Calculated properties

Q: What does r²SCAN+rVV10 give for a neutral Ge atom on In's site in adsorbate-free InN(10$\bar{1}$0) (1.61 nm² cell)?
A: The mean length of the Ge atom's bonds to the host (in the top atomic layer) is 1.81 Å, the mean length of the Ge atom's bonds to the host (in the second atomic layer) is 1.89 Å, the mean length of the Ge atom's bonds to the host (in the third atomic layer) is 1.90 Å, the mean length of the Ge atom's bonds to the host (in the fourth atomic layer) is 1.90 Å and the mean length of the Ge atom's bonds to the host (in the sixth atomic layer) is 1.90 Å.